Simulation summary

MgIn3 (space group Pm-3m) was studied in PBE, where its density of states N(E) averaged over approximately E_F ± 0.2 eV equals 0.418 states/eV per atom and its mean Fermi speed equals 12.29 10⁵ m/s.

Within PBEsol, CHfSiTi (space group Pmn21) is found to have a density of states N(E) averaged over approximately E_F ± 0.2 eV of 0.345 states/eV per atom.

A slab cut parallel to the (0001) plane of GaP (~13 Å thick, outermost Ga replaced by In) was studied in r2SCAN, where its density of states N(E) averaged over approximately E_F ± 0.2 eV equals 0.532 states/eV per atom.

Within RPBE, a slab cut parallel to the (100) plane of ordered Ti0.5Zr0.5 (thickness ≈ 8 Å, indexed as {11-20} in the underlying hexagonal cell, Nb substituted for the outermost Ti) is found to have a density of states N(E) averaged over approximately E_F ± 0.2 eV of 1.338 states/eV per atom.

Within PBEsol, the (001) surface plane of Co3Fe (space group C2/c) (film thickness 6.1 Å) is found to have a density of states N(E) averaged over approximately E_F ± 0.2 eV of 0.993 states/eV per atom, a spin polarisation in the vicinity of the Fermi level of -51.82 % and a largest local spin magnetic moment μ_spin of 2.704 μ_B.

AlMoW (space group I4mm) was studied in optB88-vdW, where its density of states N(E) averaged over approximately E_F ± 0.2 eV equals 0.786 states/eV per atom and its mean Fermi speed equals 3.491 10⁵ m/s.

Within PBE, the (010) surface plane of ordered Zr0.25Ti0.75N (space group C2/m) (film thickness 4.6 Å) is found to have a density of states N(E) averaged over approximately E_F ± 0.2 eV of 0.516 states/eV per atom.

The (10-10) surface of FePd (space group P63/mmc) (4.6 Å film) was studied in PBE, where its density of states N(E) averaged over approximately E_F ± 0.2 eV equals 0.824 states/eV per atom, its spin polarisation in the vicinity of the Fermi level equals -60.78 % and its largest local spin magnetic moment μ_spin equals 3.066 μ_B.

A slab cut parallel to the (10-10) plane of AsNi (~9 Å thick, outermost As replaced by Bi) was studied in WC, where its density of states N(E) averaged over approximately E_F ± 0.2 eV equals 0.732 states/eV per atom.

Within PBEsol, a slab cut parallel to the (001) plane of TaW2 (≈14-Å-thick layer, film plane {110} in the underlying cubic frame) is found to have a density of states N(E) averaged over approximately E_F ± 0.2 eV of 0.607 states/eV per atom.

Th3B2C3 (space group P2/m) was studied in r2SCAN, where its density of states N(E) averaged over approximately E_F ± 0.2 eV equals 0.316 states/eV per atom.

Within LDA, the (110) surface of TiTaSi4 (space group F222) (6.2 Å film) is found to have a density of states N(E) averaged over approximately E_F ± 0.2 eV of 0.675 states/eV per atom.

The (110) surface plane of B4Mo (space group Immm) (film thickness 10.1 Å) was studied in PBE, where its density of states N(E) averaged over approximately E_F ± 0.2 eV equals 0.241 states/eV per atom.

Within PBE, the (100) surface plane of CoSiV (space group Pnma) (film thickness 11.9 Å) is found to have a density of states N(E) averaged over approximately E_F ± 0.2 eV of 0.780 states/eV per atom.

gamma''-NbNi3 was studied in PBEsol, where its density of states N(E) averaged over approximately E_F ± 0.2 eV equals 0.416 states/eV per atom and its mean Fermi speed equals 4.049 10⁵ m/s.

Within PBEsol, a (100) film of CrO2 (about 9 Å thick, with Se for the outermost O) is found to have a density of states N(E) averaged over approximately E_F ± 0.2 eV of 0.414 states/eV per atom, a spin polarisation in the vicinity of the Fermi level of 72.85 % and a largest local spin magnetic moment μ_spin of 1.876 μ_B.